Calculated properties

| Formula | Method | Interface energy [J/m²] |
|---|---|---|
| interface between YCu$_2$ and GaN (10-10) | r2SCAN meta-GGA | 0.11 |
| MoSi2 on 4H-SiC(0001) | r2SCAN meta-GGA | 2.50 |
| interface between Nb$_3$In and 6H-SiC (000-1) | r2SCAN meta-GGA | 1.18 |
| Mg on β-Ga2O3(001) | r2SCAN meta-GGA | -4.80 |
| interface between ZrOs and Ga$_2$AsP (001) | r2SCAN meta-GGA | 0.82 |
| interface between La$_3$In and InP (110) | r2SCAN meta-GGA | -2.29 |
| RhPb on H-terminated diamond(110) | r2SCAN meta-GGA | -0.14 |
| TiNi on InGaP2(110) | r2SCAN meta-GGA | -0.35 |
| interface between LuB$_2$ and Si (110) | r2SCAN meta-GGA | 1.21 |
| interface between PdSi and BP (001) | r2SCAN meta-GGA | 0.99 |
| interface between Lu$_3$Si$_5$ and Si (001), with Ag segregation | r2SCAN meta-GGA | 0.74 |
| interface between Ni$_3$B and Si (001) | r2SCAN meta-GGA | 0.08 |